Simulation summary

At the DFT-PBEsol level, Ga2TeSSe (space group Cc, No. 9) (remark: doubtful: the cell and its end members may not have kept one structure) shows an energy of mixing ΔE<sub>mix</sub> (reference states: Ga<sub>2</sub>S<sub>2</sub>Se and Ga<sub>2</sub>Te<sub>2</sub>Se, both in space group I41md) of -6.292 meV atom⁻¹. According to PET-OMat-S (machine-learned potential), Ga4Te3SSe2 (space group Cm) (remark: doubtful: the cell and its end members may not have kept one structure) has an energy of mixing ΔE<sub>mix</sub> (reference states: Ga<sub>2</sub>S<sub>2</sub>Se and Ga<sub>2</sub>Te<sub>2</sub>Se, both in space group I41md) of 4.857 meV atom⁻¹.